The (100) surface of Ag2S3 (Fdd2) (12.0 Å film) was studied in LDA, where its electron affinity equals 4.69 eV. Within LDA, a (11-20)-oriented surface of ordered In<sub>0.2</sub>Ga<sub>0.8</sub>P<sub>0.2</sub>As<sub>0.8</sub> (R3m) (8.1 Å thick layer) is found to have an electron affinity of 4.06 eV. A (010)-oriented surface of BaAgBiSe<sub>3</sub> (P2<sub>1</sub>/m) (8.5 Å thick layer) was studied in SCAN+rVV10, where its electron affinity equals 3.43 eV. The (010) surface of NaC (Immm) (8.1 Å film) was studied in HSE12, where its electron affinity equals 1.54 eV.